First-principles data

Formula & System & Functional & Mean Born effective charge on Hf atoms [e] & Mean Born effective charge on Zr atoms [e] & Mean Born effective charge on O atoms [e] & Mean Born effective charge on S atoms [e] \\
\hline
polar orthorhombic (Pca21) Hf0.5Zr0.5O2 with S on 1.56% of the anion sites & stress-free, one quasi-random Hf16Zr16O63S cell & r2SCAN+rVV10 & 5.24 & 5.34 & -2.66 & -1.87 \\